Simulation summary

At the DFT (r2SCAN) level, neutral carbon at an interstitial site (Cᵢ) in LaNi₂ScSn₂ (C2/m, No. 12) (24 atoms/cell) shows a N(E) within ~0.4 eV of EF of 0.530 states/eV per atom. At the vdW-DF-cx level, La₄PSnTe₂ (P2/m, No. 10) shows a N(E) within ~0.4 eV of EF of 0.370 states/eV per atom. According to DFT (r2SCAN), a neutral Al vacancy (next to 6 Al, 2 Cu and 4 Ta) in Ta2CuAl5 (P4/mmm) (32-atom cell) has a N(E) within ~0.4 eV of EF of 0.461 states/eV per atom. According to DFT-PBEsol, a neutral niobium antisite on the titanium site (NbTi) in C₃Nb₂Ti₂ (P1̄, No. 2) (28 atoms/cell) has a N(E) within ~0.4 eV of EF of 0.384 states/eV per atom. According to DFT (r2SCAN), a neutral nitrogen interstitial (Nᵢ) in C₄Hf₄NZr (R3m, No. 160) (40 atoms/cell) has a N(E) within ~0.4 eV of EF of 0.136 states/eV per atom. At the DFT (r2SCAN) level, lithium substituting for zinc (LiZn) in Al₃Nb₂Zn (P6₃/mmc, No. 194) (1 out of 6) shows a N(E) within ~0.4 eV of EF of 0.338 states/eV per atom. At the TASK level, a neutral vacant zirconium site (VZr) (site 2 of 4) in CHf₃N₆Zr₄ (P1, No. 1) (28 atoms/cell) shows a N(E) within ~0.4 eV of EF of 0.233 states/eV per atom. According to DFT-PBEsol, iron substituting for nickel (FeNi) (site 1 of 3) in CeMg₂Ni₉ (R3̄m, No. 166) (1 out of 36) has a N(E) within ~0.4 eV of EF of 1.156 states/eV per atom, a spin polarisation of the electronic states near the Fermi level of -14.48 % and a maximum spin magnetic moment on a single atom of 2.307 μ_B.